CaI2 [R-3m], sheet, 1 layer; rVV10; electron affinity 3.03 eV
Rh4NiSi2 [R-3m], (10-11) surface, 10.3 Å film; HSE06; net magnetic moment 0.31 μB per atom
GaS [R3̄m], Te_{Ga} defect, 1/14 substitution; r²SCAN+rVV10; substitution energy 4.06 eV
MgPd₆Ag₅(010) surface [Cmmm], slab thickness = 12.0 Å; PET-MAD-S 1.6 (machine-learned potential); surface energy 1.25 J/m²
Ti₂SiMoC₄ [P3m1], Sb_{Si} defect (site 1 of 2), 1/6 substitution; LDA (remark: doubtful: it includes the strain energy of another functional's geometry); substitution energy 2.32 eV
Al₃PAsSb [P3m1], S_{As} defect (site 1 of 2), 1/8 substitution; TM (remark: doubtful: it includes the strain energy of another functional's geometry); substitution energy 0.00 eV
Zr₂ZnN(112̄0) surface [R3̄m], slab thickness = 6.5 Å; HSE06; density of states within about 0.2 eV of the Fermi level 0.532 states/eV per atom
Fr₄OCl₂(100) surface [I4/mmm], slab thickness = 14.5 Å; PET-MAD-S 1.6 (machine-learned potential); surface energy 0.09 J/m²
Cs2MgBr4 [I4/mmm]; HSE06; shear modulus (Hill average) 7.22 GPa; Young's modulus (Hill average) 18.71 GPa; elastic constant C11 28.83 GPa; elastic constant C12 8.07 GPa; elastic constant C13 8.81 GPa; elastic constant C33 27.97 GPa
Sc2Rh5AlB2 [P4/mbm], P substituting for B, 1 in 8; r2SCAN; lattice constant a 9.277 Å; lattice constant c 3.091 Å; mean distance from the doped site to its 6 nearest neighbours 2.282 Å; change in volume per atom 1.640 %
SnSi₃C₂Ge₂(110) surface [Fmm2], slab thickness = 7.4 Å; PBEsol; density of states within about 0.2 eV of the Fermi level 0.210 states/eV per atom
Sc₁₀Ge₃Te₃ [P6̄2m], neutral V_{Sc} defect (next to 2 Ge, 10 Sc and 3 Te), 32 atoms per supercell; HSE06; density of states within about 0.4 eV of the Fermi level 0.650 states/eV per atom